Computed values

formula  space group  system  theory  remark  result
LiSb3O4Br2  Amm2  +2% biaxial strain in the (100) plane, other dimensions held  PBEsol  -  hole conductivity effective mass (directional harmonic mean) 0.922 m₀; strain energy Es 5.321 meV atom⁻¹; avg. in-plane stress (+ = tension) 2.327 GPa
triclinic C10H7As3  P-1  -  r2SCAN+D3(BJ)  -  hole conductivity effective mass (directional harmonic mean) 1.464 m₀
θ-Al2O3  -  +1.2% uniaxial strain along [100]  r2SCAN  -  hole conductivity effective mass (directional harmonic mean) 3.974 m₀; strain energy Es 0.823 meV atom⁻¹; axial stress under uniaxial loading (tensile positive) 2.605 GPa
cubic AsBiN2Sr6  Fm-3m  on the lattice of Sr6N2BiSb  mBJ  -  hole conductivity effective mass (directional harmonic mean) 0.317 m₀
RhC6N6H3  P-31m  +2.4% biaxial strain in the (0001) plane, other dimensions held  rVV10  doubtful  hole conductivity effective mass (directional harmonic mean) 2.926 m₀
SrMnWO6  P312  -  r2SCAN  -  hole conductivity effective mass (directional harmonic mean) 1.871 m₀; G_VRH 49.74 GPa; modulus of elasticity (Hill average) 129.7 GPa; elastic tensor component C11 243.5 GPa; elastic tensor component C12 111.0 GPa; elastic tensor component C13 62.48 GPa
Ga2Al4P3Sb3  P-4m2  -  r2SCAN  -  hole conductivity effective mass (directional harmonic mean) 0.214 m₀
monoclinic Cd2Cl6Mg  C2/m  -  rVV10  -  hole conductivity effective mass (directional harmonic mean) 1.700 m₀; G_VRH 11.29 GPa; modulus of elasticity (Hill average) 29.38 GPa; ν (Hill average) 0.301
hexagonal CsFGeO3Pb  P-6m2  -  PBEsol  -  hole conductivity effective mass (directional harmonic mean) 0.912 m₀
Ag3TaSSe3  R3m  -  r2SCAN  -  hole conductivity effective mass (directional harmonic mean) 0.693 m₀
monoclinic AuLuSSe  C2/m  -  PBEsol  -  hole conductivity effective mass (directional harmonic mean) 0.288 m₀
rhombohedral Li7O6Sb  R3  -  r2SCAN  doubtful  hole conductivity effective mass (directional harmonic mean) 4.681 m₀
cubic NaO3Ta  Pm-3m  -  SCAN+rVV10  doubtful  hole conductivity effective mass (directional harmonic mean) 1.579 m₀
trigonal Cs2F6Mn  P-3m1  -  PBEsol  doubtful  hole conductivity effective mass (directional harmonic mean) 8.907 m₀
orthorhombic C2Cl4N3P  Cmcm  +1% biaxial strain in the (001) plane  r2SCAN+D3(BJ)  -  hole conductivity effective mass (directional harmonic mean) 1.984 m₀; strain energy Es 0.365 meV atom⁻¹; avg. in-plane stress (+ = tension) 0.298 GPa
trigonal AgGaS2  P3m1  +3% uniaxial strain along [11-20], other dimensions held  r2SCAN  -  hole conductivity effective mass (directional harmonic mean) 0.590 m₀; strain energy Es 4.936 meV atom⁻¹; axial stress under uniaxial loading (tensile positive) 2.446 GPa
orthorhombic BiLi9Sb2  Immm  +1.5% biaxial strain in the (001) plane  r2SCAN  -  hole conductivity effective mass (directional harmonic mean) 0.285 m₀; strain energy Es 2.158 meV atom⁻¹; avg. in-plane stress (+ = tension) 1.241 GPa
orthorhombic Al4GaNP4  Imm2  -1% uniaxial strain along [001]  PBEsol  -  hole conductivity effective mass (directional harmonic mean) 0.445 m₀; strain energy Es 0.481 meV atom⁻¹; axial stress under uniaxial loading (tensile positive) -0.811 GPa
ZrSnPt2S8  C2/m  -  r2SCAN  -  hole conductivity effective mass (directional harmonic mean) 0.851 m₀
orthorhombic AgSe3SrY  Cmcm  +0.5% biaxial strain in the (100) plane  PBEsol  -  hole conductivity effective mass (directional harmonic mean) 0.361 m₀; strain energy Es 0.321 meV atom⁻¹; avg. in-plane stress (+ = tension) 0.463 GPa
monoclinic BCl5GeH3PSi  P21/m  at 1 GPa  r2SCAN-L  doubtful  hole conductivity effective mass (directional harmonic mean) 1.932 m₀
C6H5NO3  P21/m  at 4 GPa  LDA  -  hole conductivity effective mass (directional harmonic mean) 1.727 m₀
rhombohedral Al6AsN5  R3  -  TASK  -  hole conductivity effective mass (directional harmonic mean) 0.815 m₀
orthorhombic Ba3O9Ti2Zr  Amm2  -  PBEsol  doubtful  hole conductivity effective mass (directional harmonic mean) 1.343 m₀
monoclinic O2Zr  P21/c  +3% shear strain between [010] and [100]  LDA  doubtful  hole conductivity effective mass (directional harmonic mean) 2.627 m₀
cubic CoInMgZr  F-43m  on the lattice of MgZrIrIn  optB86b-vdW  -  hole conductivity effective mass (directional harmonic mean) 1.122 m₀; G_VRH 35.15 GPa; modulus of elasticity (Hill average) 92.70 GPa; elastic tensor component C44 49.78 GPa; ν (Hill average) 0.319
tetragonal CdH10K6Zn  I-42m  -2% biaxial strain in the (001) plane  PBEsol  -  hole conductivity effective mass (directional harmonic mean) 1.824 m₀; strain energy Es 1.543 meV atom⁻¹; avg. in-plane stress (+ = tension) -0.628 GPa
AgHg2GaS2Se2  Cm  -  LMBJ  -  hole conductivity effective mass (directional harmonic mean) 0.462 m₀
rhombohedral La2O6SnSr  R-3  on the lattice of CaLa2SnO6  WC  -  hole conductivity effective mass (directional harmonic mean) 1.127 m₀
monoclinic BrClGe  C2/m  -  LDA  -  hole conductivity effective mass (directional harmonic mean) 1.690 m₀
triclinic As3Be2PSiSn  P1  -  N12  -  hole conductivity effective mass (directional harmonic mean) 0.224 m₀
trigonal Be4CdTe5  P3m1  -  r2SCAN  -  hole conductivity effective mass (directional harmonic mean) 0.453 m₀